When γ'-MoC in P63/mmc, no. 194 (pressurized to 4 GPa) is calculated with WC, the N(E) within ~0.2 eV of E_F is 0.351 states/eV per atom.
When SnGeSi in P3m1 (+1% biaxial strain in the (0001) plane) is calculated with revTPSS, the N(E) within ~0.2 eV of E_F is 0.039 states/eV per atom.
When Sn3Si4C3 in R3m, no. 160 (ε_biax = +1% in the (0001) plane) is calculated with PET-OMat-S (machine-learned potential), the lowest Γ-point phonon frequency excluding acoustic modes (imaginary reported as negative) is 58.15 1/cm.
We ran DFT-PBEsol on NaAg3Cl2I2 in C2, no. 5 and found that its calculated min. direct gap is 1.619 eV.
When Au3AsS4 in Pmn21, no. 31 is calculated with r2SCANh+SOC (remark: doubtful), the calculated electronic band gap is 0.5 eV.
We ran HISS+SOC on ordered ZnSe0.5Te0.5 in P3m1, no. 156 and found that its calculated min. direct gap is 1.506 eV. When ZnSe0.5Te0.5 (alloy, F-43m) is measured, the band gap is 2.3 eV.
We ran rVV10 on GeSbTe3 in R3m and found that its a-axis lattice constant is 4.213 angstrom, its cell parameter along the c axis is 31.04 angstrom, its mass per unit volume is 6.026 g/cc and its mean nearest-neighbour distance is 2.995 angstrom.
We ran HISS+SOC on CdRuPdIn in F-43m, no. 216 and found that its N(E) within ~0.2 eV of E_F is 0.313 states/eV per atom and its mean Fermi velocity ⟨v_F⟩ is 7.150 10⁵ m/s.
When CuRh3 in I4/mmm, no. 139 (constrained to the IrRh3 lattice) is calculated with optB88-vdW, the N(E) within ~0.2 eV of E_F is 1.307 states/eV per atom and the mean Fermi velocity ⟨v_F⟩ is 2.919 10⁵ m/s.
We ran DFT (r2SCAN) on SrPbSb2O4Cl2 in Amm2 and found that its calculated electronic band gap is 3.2 eV.
We ran DFT (r2SCAN) on NiAl in P213, no. 198 and found that its heat of formation is -0.6 eV atom⁻¹. Experiment gives NiAl (B2, Pm-3m) a formation enthalpy of -120 kJ/mol.
When LaYBi2 in C2/m, no. 12 is calculated with WC, the N(E) within ~0.4 eV of E_F is 0.191 states/eV per atom.